hexagonal BN, oxygen–magnesium complex (O$_{N}$–Mg$_{B}$), at the measured lattice, charge +1, spin 1/2, about Cs symmetry, nucleus: O with 2 B at 1.41 Å and 1 Mg at 1.95 Å, part of the defect, 2.78 Å from the atom with the most spin | HSE06 hybrid DFT | ¹⁷O principal hyperfine coupling constant (smallest in magnitude) 4.86 MHz | ¹⁷O A-tensor eigenvalue of intermediate magnitude 5.30 MHz | ¹⁷O principal hyperfine coupling constant (largest in magnitude) 5.92 MHz | core-polarization contribution to the ¹⁷O isotropic hyperfine coupling constant 0.03 MHz
water-induced Zr–O bond scission in aqueous Zr(OH)$_{3}$-OZr(OH)$_{3}$ (a molecular model of ZrO$_{2}$), no added explicit water, 1 mol L⁻¹ etchant, hydrolytic cleavage path | B3LYP-D4/C-PCM (remark: this method missed its lab check; the metal has fewer neighbors than in many solids, so may react far more easily than its film; the metal may hold too few waters; ωB97M-V's barriers on metals are below measured ones; forms with a further bridge, which can be much lower, were left out) | Gibbs energy change at 25 °C on going from the structure at the foot of the ωB97M-V barrier to the one at its top 53.2 kJ/mol
clean Si(001)-2×1, band of the symmetric Si-Cl stretch of Cl bonded to Si (mixed with the Ge-Si stretch of Si bonded to three Cl and Ge; one mode per cell) at the reacting site after the step SiHCl3(g) → SiCl3* + H* (at the two atoms of one dimer (bare Ge and bare Ge)), 2.4 nm² cell | r2SCAN+rVV10 (remark: not checked against measurements; the product may have lower forms) | I$_{IR}$ per cell (E ⊥ surface) 31 km/mol
the product complex of the gas-phase ligand exchange MoF5 + AlH(CH3)2 → MoHF4 + Al(CH3)2F, doublet | ωB97X-V | bond length d_F–Al of the additional bond between the two reacting species 1.87 Å | Mayer bond order of the additional F–Al bond between the two reactants 0.49 | Hirshfeld group charge Q of the atoms originating from the first reactant -0.06 e | α minus β electron population on the first reactant's atoms 0.98
P42/nmc tetragonal Hf$_{0.25}$Zr$_{0.75}$O$_{2}$, Ba on 3.12% of cation sites, compensating O vacancies on 1.56% of O sites, 0 GPa, Zr$_{24}$Hf$_{7}$BaO$_{63}$ quasirandom supercell, single configuration | DFT-LDA (remark: not checked against measurements) | shortest pseudocubic lattice parameter 5.060 Å | second-longest pseudocubic lattice parameter 5.061 Å | largest pseudocubic lattice parameter 5.106 Å
Ni substituting for Sc at the coincidence interface of Al3Sc(111) with Ti(0001), one solute atom per 0.87 nm², matched at 1:4 surface cells, rotated by 0°, Ti strained by -1.6% and -1.6% | DFT (PBEsol) (remark: the same calculation in r2SCAN missed its lab check; an idealized interface, with no sites tried inside the Ti; the conductor would break within itself first) | ΔW$_{sep}$ per solute atom (Rice-Wang), solute on the Al$_{3}$Sc fracture surface, negative for embrittlement 0.53 eV
Hf$_{0.5}$Zr$_{0.5}$O$_{2}$, tetragonal, S.G. P42/nmc, C on 3.12% of anion sites, compensating O vacancies on 3.12% of O sites, 0 GPa, Hf$_{16}$Zr$_{16}$C$_{2}$O$_{60}$ quasirandom supercell, single configuration | HSE06 hybrid DFT (remark: not checked against measurements; the tetragonal cell is distorted, and is tetragonal only on average) | calculated energy band gap (counting any defect levels) 3.92 eV
RhCl3 on Rh(111) with 9.9 preadsorbed CO per nm², simulation cell of 1.01 nm² in the surface plane | rev-vdW-DF2 (remark: this method missed its lab check on clean surfaces; an adsorbed state may be short-lived; it may split as it lands) | shift in adsorption energy vs. the clean surface (positive if weaker) 2.99 eV
a-InGaZnO (In:Ga:Zn = 2:3:1), O atom (bonded to 2 In and 2 Ga at 1.92 to 2.26 Å), quenched, defect-free, sample ID 7 | r2SCAN meta-GGA (remark: such values missed their lab check; a learned potential made the glass) | ¹⁷O quadrupole coupling C_Q (eQV_zz/h) -1.16 MHz | EFG asymmetry parameter η 0.54
In-for-P substitution near the interface of pseudomorphic In$_{0.5}$Ga$_{0.5}$As on InP(001), InP side of interface 1, depth 5.2 Å, 4 In first neighbours | HSE06 hybrid DFT (remark: one site in one model; this method missed its lab check) | vertical charge transition level above the In$_{0.5}$Ga$_{0.5}$As VBM (charge +1 → 0) 0.40 eV | E(q = 0, geometry of q = +1) − E(q = 0, relaxed geometry) 0.26 eV | vertical charge transition level above the In$_{0.5}$Ga$_{0.5}$As VBM (charge 0 → +1) -0.08 eV | E(q = +1, geometry of q = 0) − E(q = +1, relaxed geometry) 0.22 eV | ΔQ (+1/0) 3.4 amu^½ Å
clean germanium (111) surface with a 2×2 array of adatoms, reaction H2Se(g) → SeH* + H* (dissociative adsorption; SeH goes to the Ge adatom and H to the Ge rest atom) at an adatom and the nearest rest atom (bare Ge and bare Ge), cell cross-section 1.66 nm² parallel to the surface | r2SCAN+rVV10 (remark: not checked against measurements) | precursor-state adsorption energy before reaction (negative = bound) -0.35 eV | E$_{rxn}$ (product vs. separated reactants) -1.37 eV
β-CSi, vacant carbon site, spin magnetic moments of 1 and 0 μB in charge states +1 and 0, respectively | HSE06 hybrid DFT (remark: such values missed their lab check) | ΔE$_{rel}$ at q = +1, initial geometry q = 0 0.71 eV | Huang-Rhys parameter for charge state +1, from the relaxed geometry of charge state 0 17 | effective phonon energy ħΩ in charge state +1, along the +1/0 configuration coordinate 37 meV | ΔE$_{rel}$ at q = 0, initial geometry q = +1 0.62 eV | Huang-Rhys parameter for charge state 0, from the relaxed geometry of charge state +1 14 | effective phonon energy ħΩ in charge state 0, along the +1/0 configuration coordinate 40 meV
LaCl$_{3}$(10$\bar{1}$0) surface, reaction La(SCH3)2* + Cl* + CH3SH(g) → La(SCH3)3* + HCl(g) at a top La atom (originally bonded to 8 Cl), simulation cell with a 1.96 nm² cross-section parallel to the surface | rev-vdW-DF2//r2SCAN+rVV10 (remark: not checked against measurements) | reaction energy of ligand uptake 0.42 eV
otherwise clean InN(10-10), reaction C2H5* + H* → C2H6(g) (recombinative desorption) at two bonded surface atoms (In-C2H5 and N-H), 1.61 nm² cell | r2SCAN+rVV10 (remark: this method missed its lab check on barriers) | activation energy barrier (E$_{a}$) 2.38 eV | reverse barrier height with respect to the products in their adsorbed state 1.09 eV
Si,Ti-codoped polar orthorhombic HfO$_{2}$ (Pca2₁) with 3.12% Si and 3.12% Ti on the cation sites, zero external stress, single Hf$_{30}$SiTiO$_{64}$ SQS cell, concerted ferroelectric switching by O migration across the cation layers via Pbcm | r2SCAN meta-GGA (remark: the same calculation in r2SCAN+rVV10 missed its lab check; real films switch at far lower fields) | intrinsic E$_{c}$ from the steepest slope of the path (forward) 20.4 MV/cm | intrinsic coercive field from the maximum slope of the switching path, backward 20.1 MV/cm
orthorhombic Hf$_{0.5}$Zr$_{0.5}$O$_{2}$(100)/amorphous SiO$_{2}$ stack, O atom (bonded to 1 Si at 1.62 Å, 1 Zr at 2.17 Å and 1 Hf at 2.45 Å; 2.9 Å from the defect's centre; 0.2 Å into the amorphous SiO2 from the interface) at an O vacancy with added Cl (charge +1; 0.6 Å into the orthorhombic Hf0.5Zr0.5O2 from the interface) in a stack | HSE06 hybrid DFT (remark: one small model of the interface; the alloy is an ordered stand-in) | oxygen partial atomic charge (IAO scheme, ground state) -0.87 e
the reaction CHCCHCHCCH2C* → CHCCHCHC* + CH2C* on Ir(100) | optB88-vdW//rev-vdW-DF2 (remark: the same calculation in rev-vdW-DF2 missed its lab check) | forward activation barrier from the adsorbed reactant 1.11 eV
slab model of the monoclinic Hf$_{0.5}$Zr$_{0.5}$O$_{2}$ (011) surface (P21/c, free-standing, 8 cation layers), alternating planes of hafnium and zirconium, oxygen atoms added as peroxide, 3 on each face per 38 Å² cell | r2SCAN+rVV10 (remark: not checked against measurements) | interlayer spacing between cation layers 7 and 8 (numbered from the surface with the higher vacuum level) 1.486 Å
aqueous Al-N scission with H$_{3}$PO$_{4}$ as the etching species (Al(NH$_{2}$)$_{2}$(NH$_{3}$)-NHAl(NH$_{2}$)$_{2}$(NH$_{3}$) cluster for AlN), 3 additional explicit H₂O, etchant at 1 mol L⁻¹, path starting with binding of the new group at the metal center | LC-ωPBE-D3(BJ)/SMD//B3LYP-D4 (remark: this method missed its lab check; the change with temperature is unreliable; the metal has fewer neighbors than in many solids, so may react far more easily than its film; the metal may hold too few waters; ωB97M-V's barriers on metals are below measured ones; forms with a further bridge, which can be much lower, were left out) | log10 of the Eyring rate constant per bond (s⁻¹) at 80 °C and 1 M etchant 3.7 | log10 of the Eyring rate constant per bond (s⁻¹) at 160 °C and 1 M etchant 5.6
Ru in P6$_{3}$/mmc, defect pair formed by two off-centre Cl-on-Ru substitutionals, 96-site supercell, 2.81 Å apart on lattice sites 2.65 Å apart, no shared host neighbours, each Cl beside 4 Ru | PBEsol on rescaled r2SCAN geometries (remark: the same calculation in r2SCAN missed its lab check on indium's pairs in Cu and Ag; may include binding to the vacancy beside Cl) | E$_{b}$ (positive if bound) 1.091 eV
clean (110) surface of GaAs, Cl atom (bonded to Ga of the surface) of the adsorbed product of the step TiCl4 → TiCl3* + Cl*, coverage 0.74 × 10¹⁴ cm⁻² | r2SCAN+rVV10 (remark: the product may have lower forms) | Cl(adsorbate)-Ga(surface) bond distance 2.19 Å | vertical position with respect to the top non-H surface atom prior to adsorption 1.5 Å
monoclinic HfO$_{2}$ in P2$_{1}$/c, hydrogen–yttrium complex (H$_{i}$–Y$_{Hf}$), charge -1, spin 1/2, about C1 symmetry, nucleus: Hf with 7 O at 2.05 to 2.23 Å, 3.34 Å from the atom with the most spin | HSE06 hybrid DFT (remark: hardly checked against measurements for such a metal; this charge is never the stable one; the orbital term is left out, and may be large; the isotropic part lacks core polarization) | ¹⁷⁷Hf A-tensor eigenvalue of smallest magnitude 15.4 MHz | ¹⁷⁷Hf HFC principal value A$_{ii}$ (second largest in magnitude) 17.9 MHz | principal component of A(¹⁷⁷Hf) with the largest absolute value 18.1 MHz
the reaction MoH2Cp2* + O* → MoH2(cyclo[CCHCHCHCH])(Cp)* + OH* on Mo(321) precovered with 10.8 O per nm², 1.67 nm² cell | harmonic transition-state theory on RPBE//rev-vdW-DF2 (remark: an adsorbate's ring lies on the surface, and has nearly left its metal; an adsorbed state may be short-lived; it may split as it lands; the barrier may be far too high, as the path may not begin at the reactant's lowest pose; may be too fast, as any rise to the separated fragments isn't counted) | log10 of the forward rate constant in s⁻¹ at 200 °C, per site at unit coverages -4.9 | log10 of the forward rate constant in s⁻¹ at 300 °C, per site at unit coverages -1.7 | log10 of the forward rate constant in s⁻¹ at 400 °C, per site at unit coverages 0.5
a Si dangling bond (backed by one Ge, one O and one Si) near the interface of HfO2/SiO2 on Si0.5Ge0.5(001) strained to Si, 0.7 Å into the Si0.5Ge0.5 from interface 1, the upper (001) face of Si0.5Ge0.5 against SiO2, total charge 0, reaction: Si• + NH3 → Si-NH2 + H | RPBE (remark: one path at one site in one model; the released atom ends up bonded, not free; not checked against measurements) | initial-state energy, E$_{IS}$, with the lone neutral dangling bond and NH$_{3}$ in the gas phase as the energy zero -1.26 eV | transition-state energy relative to the isolated neutral dangling bond and gas-phase NH$_{3}$ 1.66 eV | energy of the reaction-path end point relative to the neutral dangling bond and NH$_{3}$ at infinite separation 0.16 eV